First-principles data

Q: What does r²SCAN+rVV10 give for SiH3(NMe2) adsorbed on GaAs(100)-(2×2), ending in As dimers with one H each (coverage 0.78 per nm², intact)?
A: The deformation energy of the surface is 0.00 eV, the ΔE<sub>def</sub> of the adsorbate is 0.01 eV, the interaction energy (E<sub>int</sub>) of the distorted fragments, adsorbate and surface is -0.47 eV and the nonlocal correlation contribution to the adsorption energy (dispersion) is -0.30 eV.

Q: What does r²SCAN+rVV10//rev-vdW-DF2 give for the reaction HCOOH* → COOH* + H* on Mo(110) precovered with 1.7 (CH3)3CN per nm² (1.75 nm² cell) (remark: not checked against measurements)?
A: The energy change of the surface reaction, each species adsorbed on its own is -0.60 eV.

Task: estimate the r²SCAN on HSE06 geometries result for the Mg<sub>Al</sub>–Sc<sub>Al</sub> center in aluminium nitride (charge 0, spin 1/2, about Cs symmetry, nucleus: Sc with 4 N at 2.04 to 2.05 Å, part of the defect, 4.98 Å from the atom with the most spin) (remark: transition-metal guests' couplings missed their lab check).
Answer: scandium-45 isotropic hyperfine constant 16.4 MHz and axial ⁴⁵Sc HFC parameter b (A<sub>∥</sub> = A<sub>iso</sub> + 2b) 3.28 MHz

Q: What does HSE06 ΔSCF on r²SCAN+rVV10 geometries give for a surface As atom (bonded to Ga and As, and to Cl of the adsorbate; 0.1 Å above the adsorbate-free surface's top heavy atom) beside reacted ClF3 (split into Cl (on As and In), F (on Ga), F (on In) and F (on Ga and In)) on bare In<sub>0.5</sub>Ga<sub>0.5</sub>As (110) substrate (adsorbate coverage of 0.69 per nm²) (remark: its lab check passed, but had no case like this; the alloy is an ordered stand-in; other products may be lower; less sure, as electrons probably drifted into a level that the hole pulls down)?
A: The As 3d5/2 binding energy shift relative to the substrate peak is 1.58 eV.

Q: What does rev-vdW-DF2 give for Ir(211) (stepped surface) with Nb on one top-plane Ir site (remark: this method missed its lab check on pure metals)?
A: The reaction energy ΔE for host + Nb(s) → Nb-substituted host + Ir(s) is -1.76 eV and the ΔE<sub>seg</sub> (this site minus the equivalent site at 4.6 Å depth) is 0.09 eV.

Q: What does HISS give for a vacancy of Ti in tetragonal SrTiO3 [I4/mcm] (net spin 1 μB at charge -1 and 0 μB at charge -2, in a metastable form at charge -1) (remark: one charge is never the lowest (negative U); depends on the cell's size; may include a distortion of the host itself; from an extrapolated curve; such barriers missed their lab check, and real ones can be far lower)?
A: The E<sub>b</sub> (Marcus), electron capture, q = -1 is 0.27 eV, the classical activation energy for hole capture at charge -2, from the CC diagram is 0.08 eV and the Marcus hole-capture barrier, q = -2 is 0.09 eV.

Q: What does r²SCAN with a full core hole give for an O atom (neighbours Ga at 1.80 Å (which has 4 O), Ga at 1.85 Å (4 O), In at 2.31 Å (6 O)) in amorphous In-Ga-Zn-O (In:Ga:Zn = 1:4:1) (quenched sample no. 6, free of defects, convolved with a 1 eV broadening function, energies calibrated on the observed peak of ZnO) (remark: not checked against measurements; a learned potential made the glass)?
A: The O K-edge XANES peak height (absolute cross section, peak 1 of 4) is 0.98 Mb, the oxygen K-edge photoabsorption cross section at peak 2 of 4 is 0.89 Mb, the σ<sub>abs</sub> at the 3rd of 4 O K-edge peaks is 0.84 Mb and the oxygen K-edge X-ray absorption cross section at peak 4 of 4 is 0.51 Mb.

Q: What does LAK ΔSCF on r²SCAN geometries give for an In atom (neighbours O at 2.03, 2.08, 2.10 and 2.12 Å; nearest metal In at 3.22 Å; 2.25 Å from the defect) at an O vacancy (charge +2; the missing O was bonded to 4 In; nearest metals In at 2.2 Å, In at 2.4 Å, In at 2.7 Å, In at 2.8 Å and In at 3.5 Å) in amorphous In-Ga-Zn-O (In:Ga:Zn = 10:1:1) (remark: not checked against measurements; a learned potential made the glass; without the cell's charged background, about 0.2 eV higher per unit of positive charge)?
A: The In 3d core-level shift (CLS) from the mean In binding energy in the pristine film is 0.67 eV.

Task: estimate the RPBE on rescaled r²SCAN geometries result for a free-standing 0.86 nm diameter [0001] nanowire of Cu2Al3 [P-3m1] (20 atoms per repeat, as Al12Cu8) (remark: this method missed its lab check on elements' work functions).
Answer: electron work function 4.45 eV

Q: What does r²SCAN + T-matrix give for an As<sub>N</sub> center in gallium mononitride (net charge: +1, unpaired electrons: 1) (remark: not checked against measurements; the defect's scattering is probably a little low; a charged defect's resonance can depend on the cell's size; leaves out scattering by the defect's spin or reorientation; rough, as its electronic state depends on the k-points; sensitive to a small gap between the defect's levels)?
A: The lowest-lying phonon scattering resonance frequency, phase-shift derived, sharp or broad is 3.2 THz.

Task: estimate the r²SCAN+rVV10 result for the band of the rock of NH2 bonded to Si (the higher in wavenumber of 2 such; one mode per cell) at the reacting site after the step N-H* + Hf(NMe2)4 → N-Hf(NMe2)3* + HNMe2 on β-Si<sub>3</sub>N<sub>4</sub>(10-10) functionalized with NH<sub>2</sub> at 4.5/nm² and NH at 4.5/nm² (A<sub>cell</sub> = 1.3 nm²) (remark: such values missed their lab check in r2SCAN+rVV10; the product may have lower forms).
Answer: harmonic wavenumber 935 1/cm and harmonic wavenumber after deuteration (H → D) 731 1/cm

Q: What does DFT-HSE06 give for HfO<sub>2</sub> (polar orthorhombic, No. 29) doped with V on 12.5% of cation sites and N on 6.25% of anion sites (unstressed, disorder represented by a single Hf<sub>28</sub>V<sub>4</sub>O<sub>60</sub>N<sub>4</sub> quasirandom cell)?
A: The tr(ε^S)/3 (static, relative) is 25.5, the long-axis (a) static dielectric constant, strain-clamped is 19.6, the ε<sub>22</sub>(0), electronic plus ionic, at fixed strain is 27.4 and the static relative permittivity ε<sub>r</sub> along the polar c-axis at constant strain is 29.6.